Computed values

Q: What does PBEsol (partly with r2SCAN force constants) + T-matrix give for lead on the silicon site in 4H-SiC (4H, hexagonal silicon site, neutral charge state) (remark: not checked against measurements; from a small supercell, whose images affect the defect strongly)?
A: The resonant phonon-scattering frequency is 3.2 THz.